First-principles data

formula; symmetry; method; ΔEf [eV atom⁻¹]
InVCl2F2; P4/mmm; r2SCAN+U; -2.06
CrReMn2H2; C2/m; GGA-PBE; 0.02